the second intermediate in the aqueous cleavage of the Ga-P bond of Ga(OH)2(H2O)-PH2 (a cluster model of GaP) by H3PO4, 6 further explicit waters, etchant at 1 mol/L, a path on which the metal first binds the new group; at this point: with the bond whole and a new group other than water on the metal by B3LYP-D4/C-PCM → Ga-P distance (bond to the leaving group) 2.591 Å
interstitial O near the Al2O3/Ga-terminated GaAs(001) interface, 8.1 Å into the GaAs from interface 2, the lower cation-terminated (001) face of GaAs against Al2O3, bonded to 1 As + 1 Ga at charge 0, bonded to 4 Ga at charge -2 by TASK (remark: one site in one model; a metastable level in HSE06; the same calculation in HSE06 missed its lab check) → transition level above valence band of GaAs (-1/-2) 0.15 eV
m-zirconium(IV) oxide, vacancy–Nb defect pair (V_O–Nb_Zr), charge -2, spin 1/2, on the O site with 4 Zr at a mean 2.21 Å, about C1 symmetry, nucleus: O with 3 Zr at 2.04 to 2.17 Å, 3.55 Å from the atom with the most spin by PBEsol on HSE06 geometries (remark: the sign means little, as η is near 1) → quadrupole coupling eQVzz/h of ¹⁷O 0.57 MHz
bare GaN(10-10), N atom (in C4H13N2Si; bonded to 2 C and Si) of reacted SiH(NMe2)3 (split into C4H13N2Si (on Ga and N) and C2H6N (on Ga)), coverage 1.01 per nm² by r²SCAN ΔSCF on r²SCAN+rVV10 geometries (remark: its lab check passed, but had no case like this; other products may be lower) → core-level N 1s binding energy (from the vacuum level of the adsorbate-free surface, calibrated to one measured line) 403.70 eV, core-level N 1s binding-energy shift (relative to the substrate's own line) 1.91 eV, initial-state part of the N 1s shift (relative to the substrate's own line) 0.42 eV, final-state (screening) part of the N 1s shift (relative to the substrate's own line) 1.49 eV
amorphous In-Ga-Zn oxide (In:Ga:Zn = 2:3:1), Zn atom (bonded to 3 O; to 4 O without the defect; 2.53 Å from the defect) at an O vacancy with one H 3.4 Å away (charge -1; as H on metal; the missing O was bonded to 2 In, 1 Ga and 1 Zn; the metals nearest to the vacant site are In at 1.5 Å, In at 1.8 Å, In at 2.6 Å, In at 2.8 Å and Ga at 3.4 Å) by LAK on r²SCAN geometries (remark: such values missed their lab check; a learned potential made the glass; metals trap two of the electrons, and in HSE06 such forms are almost never as stable as charge +1) → quadrupole coupling C_Q of ⁶⁷Zn 51.0 MHz
clean (0001) surface of β-Si3N4, surface Si atom (bonded to 3 N, and to C of the adsorbate; 0.2 Å below the adsorbate-free surface's top heavy atom) beside intact adsorbed HfCp(NMe2)3, at a coverage of 0.67/nm² by r²SCAN+rVV10 (remark: the surface is metastable, as it has a lower form; partly dissociated, with a bond stretched by over 18%; at best metastable, as a reacted form is lower) → shortest bond length Si-N 1.70 Å, longest bond length Si-N 1.83 Å, bond length Si-C (to the adsorbate) 1.92 Å
amorphous In-Ga oxide (In:Ga = 2:1), In atom (neighbours O at 2.03, 2.04, 2.08, 2.25 and 2.27 Å; nearest metal In at 3.14 Å; 2.27 Å from the defect) at an O vacancy (charge +2; the missing O was bonded to 4 In; nearest metals In at 2.3 Å, In at 2.3 Å, In at 2.5 Å, In at 2.7 Å and Ga at 3.8 Å) by DFT-r2SCAN (remark: such values missed their lab check, which had only other elements; a learned potential made the glass) → quadrupole coupling C_Q of ¹¹⁵In -339 MHz, field-gradient asymmetry η 0.39
Ge(100)-(2×1) surface made up of H–Ge–Ge–SH dimers with all SH groups on one side of the row, band of the symmetric N-C stretch of CH3 bonded to N (3 modes per cell) at the reacting site after the step S-H* + Hf(NMe2)4 → S-Hf(NMe2)3* + HNMe2, computational cell 1.3 nm² in area by r²SCAN+rVV10 (remark: not checked against measurements; the product may have lower forms) → infrared intensity (per cell, field normal to the surface) 30 km/mol
diamond (carbon), C–Ge defect pair (C_i–Ge_C), charge -1, spin 1/2, about Cs symmetry, nucleus: C with 4 C at 1.44 to 1.58 Å, 2.22 Å from the atom with the most spin, mean of 2 alike by r²SCAN on HSE06 geometries → net spin on the atom (in its Voronoi cell) 0.042 electrons
clean (110) facet of RuAl, ordered monolayer of the thiol C6HF5S (R-SH → RS* + ½ H2, R = pentafluorophenyl), coverage 2.66 molecules nm⁻², 1 per surface cell by optB88-vdW on rev-vdW-DF2 geometries (remark: not checked against measurements; r2SCAN+rVV10's magnetism here may be an artefact; a packing with broken molecules is lower, so the layer may not last) → reaction energy per molecule (from the uncoated surface and the gas, negative if favourable) -2.38 eV
solution-phase (water) cleavage of Ge-H in cluster GeH(SiH3)2-H representing SiGe, by HF accompanied by H3O⁺, 1 M pre-complexed etchant, +3 explicit H2O, direct reaction, no adduct formed by LC-ωPBE-D3(BJ)/SMD//B3LYP-D4 (remark: this method missed its lab check; the change with temperature is unreliable; ωB97M-V's barriers for Ge and SiGe are far above those from measured etch rates) → log10 of the Eyring rate per bond in s⁻¹ (80 °C, 1 mol/L of preassociated etchant) -9.5
amorphous In-Ga-Zn oxide (In:Ga:Zn = 3:1:1), O atom (bonded to 3 In; 2.81 Å from the defect) at an O vacancy holding two H (charge 0; as two H on metals; the missing O was bonded to 2 In and 1 Ga; nearest metals In at 1.8 Å, Ga at 2.0 Å, In at 2.9 Å, Zn at 3.1 Å and In at 3.3 Å) by DFT-r2SCAN (remark: not checked against measurements; a learned potential made the glass; includes a lasting rearrangement of the glass; with the core hole its sign may differ) → initial-state O 1s binding-energy shift (relative to its element's mean in the defect-free film) -0.22 eV, initial-state O 1s binding-energy shift (relative to the same atom without the defect) -0.04 eV
amorphous form of InGaZnO4, O atom (bonded to 1 In and 2 Ga; 2.56 Å from the defect) at an O vacancy holding one H (charge -1; as H on metal; the missing O was bonded to 1 In, 1 Ga and 1 Zn; nearest metals Ga at 1.7 Å, Zn at 1.7 Å, In at 2.4 Å, Ga at 2.6 Å and In at 2.9 Å) by DFT-r2SCAN (remark: not checked against measurements; a learned potential made the glass; it may ionize in a larger cell; metals trap two of the electrons, and in HSE06 such forms are almost never as stable as charge +1; without the cell's charged background, about 0.2 eV higher per unit of positive charge; with the core hole its sign may differ) → initial-state O 1s binding-energy shift (relative to its element's mean in the defect-free film) -0.37 eV, initial-state O 1s binding-energy shift (relative to the same atom without the defect) -0.17 eV
amorphous In-Ga-O with In:Ga = 1:1, In atom (bonded to 4 O; 1.82 Å from the defect) at an O vacancy with one H 3.2 Å away (charge -1; as H on metal; the missing O was bonded to 3 In and 1 Ga; the metals nearest to the vacant site are Ga at 1.7 Å, In at 1.8 Å, In at 2.5 Å, Ga at 3.6 Å and Ga at 3.7 Å) by DFT-r2SCAN (remark: such values missed their lab check, which had only other elements; a learned potential made the glass; metals trap two of the electrons, and in HSE06 such forms are almost never as stable as charge +1) → quadrupole coupling C_Q of ¹¹⁵In 296 MHz, field-gradient asymmetry η 0.33
ordered Hf0.5Zr0.5O2 (space group Pc), substitutional C impurity at the O site (C_O), O site, CN = 2 Hf + 2 Zr, ⟨d⟩ = 2.19 Å, M = 1 μB (q = +5) and 0 μB (q = +4) by DD-r²SCAN (remark: it has rearranged away from the named sites; one charge is never the lowest (negative U); an unsure charge correction; a lower structure may be missing; such values missed their lab check) → relaxation energy (charge +5, from the geometry of charge +4) 1.60 eV, Huang Rhys factor (charge +5, from the geometry of charge +4) 34, effective phonon energy (charge +5, along the +5/+4 configuration coordinate) 43 meV, relaxation energy (charge +4, from the geometry of charge +5) 1.65 eV, Huang Rhys factor (charge +4, from the geometry of charge +5) 32, effective phonon energy (charge +4, along the +5/+4 configuration coordinate) 48 meV
third transition state in the aqueous cleavage of the Si-Sb bond of SiF3-SbH2 (a cluster model of antimony-doped silicon) by OH⁻, 3 further explicit waters, etchant at 1 mol/L, associative path; at this point: H transfer by B3LYP-D4/C-PCM → Si-Sb distance (bond to the leaving group) 4.404 Å, magnitude of the imaginary frequency 493 cm-1
clean rhenium (0001) surface, ordered monolayer of the phosphonic acid C8H19O3P (R-PO(OH)2 → RPO3H* + ½ H2, R = octyl), coverage 3.81 molecules nm⁻², 1 per surface cell by rev-vdW-DF2 → number of gauche bonds in the tails 0 per cell, mean number of bonds to the surface 3 per molecule, mean bond length from the molecule's O to the surface's Re 2.32 Å
4H-SiC (space group P63mc), vacancy of C next to interstitial H, on the hexagonal site of C, net spin 0 μB at charge +3 and 1 μB at charge +2, in a metastable form at charge +3 by DD-r²SCAN (remark: one charge is never the lowest (negative U); one vibration describes it poorly; such barriers missed their lab check, and real ones can be far lower) → classical capture barrier from the configuration-coordinate curves (hole capture at charge +2) 0.06 eV, Marcus capture barrier (hole capture at charge +2) 0.01 eV
antipolar Pbca phase of Hf0.5Zr0.5O2 with Be substituted on 3.12% of the cation sites and 1.56% of the O sites vacant for charge compensation, epitaxially strained to the (001) plane of the polar phase at -2% biaxial strain, in its own lowest-energy orientation, single Zr16Hf15BeO63 SQS by DFT (LDA) (remark: not checked against measurements) → shortest edge of the pseudocubic cell 4.895 Å, middle edge of the pseudocubic cell 5.087 Å, longest edge of the pseudocubic cell 5.205 Å
bare MgO(100), etch step *MgCl + HCl(g) → *MgCl-Cl + H (on 1 O) (HCl splitting its H-Cl bond; once the site has reacted with 1 HCl), 1.41 nm² cell by HSE06-D3(BJ)//r²SCAN+rVV10 → theoretical gap of the thin slab with its surface states (before the step) 4.89 eV, highest occupied level of the slab (before the step, relative to vacuum) -6.98 eV, lowest unoccupied level of the slab (before the step, relative to vacuum) -2.09 eV
cubic calcium difluoride, Cr_i migration, path: the lowest for long-range travel, charge +3 by DFT-PBEsol (remark: the supercell may bias an open shell's anisotropy; not checked against measurements) → lowest principal value of the saddle's elastic dipole less the ground state's orientation average (positive if it expands the crystal) -1.9 eV, middle principal value of the saddle's elastic dipole less the ground state's orientation average (positive if it expands the crystal) 2.0 eV, highest principal value of the saddle's elastic dipole less the ground state's orientation average (positive if it expands the crystal) 10.1 eV
near-interface O vacancy in HfO2/GaN(0001), 3.5 Å from the N-face GaN (000-1) interface (interface 2) into the amorphous HfO2, bonded to 4 Hf, EF at the GaN VBM, O2-molecule reservoir by DFT-r2SCAN (remark: one site in one model; includes a wider rearrangement of the stack; a nearby site is lower; a lower state of another sort isn't counted; not converged with the cell's size; a lower structure may be missing; not checked against measurements) → formation energy (charge +2) -0.21 eV
F-43m GaAs host with tin incorporated at 3.12% of the arsenic lattice positions (6.9×10²⁰ cm⁻³), periodically repeated neutral dopants, lattice constants fixed at the undoped r2SCAN values, no SOC by DFT-r2SCAN (remark: not checked against measurements) → Fermi level below the valence band edge 0.191 eV, Fermi level below the conduction band edge 0.966 eV
bare Cu(111) surface, surface Cu atom (bonded to 9 Cu, and to La of the adsorbate; level with the adsorbate-free surface's top heavy atom; one of 4 alike) beside reacted LaCp3 (split into C10H10La (on Cu) and C5H5 (on Cu)), at a coverage of 1.14/nm² by r²SCAN on r²SCAN+rVV10 geometries (remark: other products may be lower) → Bader charge of Cu (ground state) -0.06 e, Bader charge of Cu (with the core hole, counting its charge) 0.42 e, range of the initial-state Cu 2p3/2 shifts over the like atoms (highest less lowest) 0.38 eV